Computed values

crystal & symmetry & system & method & remark & isotropic ²⁹Si hyperfine coupling a [MHz] & axial ²⁹Si hyperfine coupling b (A∥ = a + 2b) [MHz] \\
\hline
diamond cubic Si & Fd-3m & interstitial Fe, charge +1, spin 3/2, about C3v symmetry, nucleus: Si with 4 Si at 2.33 to 2.39 Å and 1 Fe at 2.47 Å, 2.47 Å from the atom with the most spin & DD-PBE0 on HSE06 geometries & the isotropic part lacks core polarization & 4.31 & 1.10 \\